{"formula": "TiSn2O6", "sg": "P-31m", "xc": "rigid-ion Morse (force field)", "elastic stiffness c44 [GPa]": 122.6, "Voigt-Reuss-Hill Poisson ratio ν_VRH": 0.270, "vL (polycrystal) [km s⁻¹]": 7.549, "transverse elastic wave velocity in the polycrystal [km s⁻¹]": 4.235, "Debye temperature (elastic) [K]": 625.1}
{"formula": "cesium iridium sulfide (Cs4IrS4)", "sg": "C2/m", "xc": "r²SCAN", "remark": "not the ground state", "Debye temperature (elastic) [K]": 130.7}
{"formula": "Fe-Ru-Ag compound Fe2Ru9Ag", "sg": "P4/mmm", "xc": "r²SCAN", "remark": "doubtful", "formation energy [eV atom⁻¹]": 0.31}
{"formula": "Nb8AlCr3Mo4", "sg": "Pm-3m", "xc": "r²SCAN", "D_calc [g/cm³]": 8.489, "average nearest-neighbour interatomic distance [Å]": 2.726, "lattice parameter a [Å]": 6.352, "average of the 8 shortest interatomic distances from the Cr site [Å]": 2.735}
{"formula": "Se4SiZr", "sg": "I41/a", "xc": "HSE", "formation energy [eV atom⁻¹]": -0.79}
{"formula": "NaCl", "sg": "R3m", "xc": "GGA-PBEsol", "elastic stiffness c13 [GPa]": 15.77, "elastic stiffness c33 [GPa]": 17.12, "elastic stiffness c44 [GPa]": 3.17, "Voigt-Reuss-Hill Poisson ratio ν_VRH": 0.438, "vL (polycrystal) [km s⁻¹]": 3.515, "transverse elastic wave velocity in the polycrystal [km s⁻¹]": 1.169, "measured": "NaCl (halite, Fm-3m): longitudinal speed of sound 4.6 km/s, transverse speed of sound 2.65 km/s; NaCl (rock salt, Fm-3m): Poisson's ratio 0.252 (297 K, Hill average from single-crystal constants, resonance)"}
{"formula": "potassium nickel oxide (K3NiO2)", "sg": "P42/mnm", "case": "(110)-plane biaxial strain: -3%, cell clamped out of plane", "xc": "r²SCAN", "calculated E_gap [eV]": 0.00}
{"formula": "Sc2Se2Te", "sg": "Immm", "case": "(001) plane strained biaxially by -0.5%", "xc": "r2SCAN0", "calculated E_gap [eV]": 2.28}
{"formula": "silver indium tin antimonide (Ag4InSn2Sb)", "sg": "I4/mmm", "xc": "GGA-PBEsol", "mean atomic volume [A^3/atom]": 22.8}
{"formula": "Ba-Hg-In compound BaHgIn", "sg": "P63/mmc", "xc": "GGA-PBEsol", "formation energy [eV atom⁻¹]": -0.52}
{"formula": "magnesium nickel oxide (Mg2NiO3)", "sg": "Immm", "xc": "GGA-PBEsol", "formation energy [eV atom⁻¹]": -2.11}
{"formula": "Fe-Pt-Ni compound Fe4PtNi3", "sg": "C2/m", "xc": "EAM (force field)", "bulk modulus [GPa]": 154}